Calculated properties

[a study of an altermagnet's splitting in HSE06 (with r2SCAN+U+rVV10's k-mesh correction)] MnSnF4 (Fdd2): average altermagnetic spin splitting (HSE06) = 0.033 eV
[a study of an altermagnet's splitting in HSE06 (with r2SCAN+U's k-mesh correction)] CrSiO3 (Pnma) (remark: from a coarse k-mesh): average altermagnetic spin splitting (HSE06) = 0.007 eV
[a test of r2SCAN's magnetic order (no splitting calculated)] double perovskite Ca3OsO6: average altermagnetic spin splitting (HSE06) = 0.000 eV
[a test of r2SCAN's magnetic order (no splitting calculated)] LiLa4RhO8 (Cmmm): average altermagnetic spin splitting (HSE06) = 0.000 eV
[a study of an altermagnet's splitting in HSE06 (with r2SCAN+U's k-mesh correction)] TlMn2F5 (Imm2) (remark: from a coarse k-mesh): average altermagnetic spin splitting (HSE06) = 0.030 eV
[a study of an altermagnet's splitting in HSE06 (with r2SCAN's k-mesh correction)] Ag2Co2SnS5 (C2): average altermagnetic spin splitting (HSE06) = 0.071 eV
[a study of an altermagnet's splitting in HSE06 (with r2SCAN+U's k-mesh correction)] CuNi(TeO3)2 (P21/c): average altermagnetic spin splitting (HSE06) = 0.056 eV
[a study of an altermagnet's splitting in HSE06 (with r2SCAN's k-mesh correction)] KIrCl4F2 (C2/c) (remark: from a coarse k-mesh): average altermagnetic spin splitting (HSE06) = 0.018 eV
[a study of an altermagnet's splitting in HSE06 (with r2SCAN+U's k-mesh correction)] PbMn2OF4 (Imm2) (remark: from a coarse k-mesh): average altermagnetic spin splitting (HSE06) = 0.033 eV
[a test of r2SCAN+U's magnetic order (no splitting calculated)] K4ScCr2F12 (Cm): average altermagnetic spin splitting (HSE06) = 0.000 eV
[a test of r2SCAN+U's magnetic order (no splitting calculated)] Fe3SbAs2O12 (P2/c): average altermagnetic spin splitting (HSE06) = 0.000 eV
[a study of an altermagnet's splitting in HSE06 (with r2SCAN's k-mesh correction)] CsPd2F6 (Imma): average altermagnetic spin splitting (HSE06) = 0.024 eV
[a study of an altermagnet's splitting in HSE06 (with r2SCAN+U's k-mesh correction)] NiSeO3 (Pnma): average altermagnetic spin splitting (HSE06) = 0.028 eV
[a study of an altermagnet's splitting in HSE06 (with r2SCAN's k-mesh correction)] Tl3CuMn2S4 (Cm) (remark: from a coarse k-mesh): average altermagnetic spin splitting (HSE06) = 0.060 eV
[a study of an altermagnet's splitting in HSE06 (with r2SCAN+U's k-mesh correction)] MnSnCl4 (Fdd2): average altermagnetic spin splitting (HSE06) = 0.031 eV
[a study of an altermagnet's splitting in HSE06 (with r2SCAN+U's k-mesh correction)] LiMnCrF6 (P-421m) (remark: from a coarse k-mesh): average altermagnetic spin splitting (HSE06) = 0.060 eV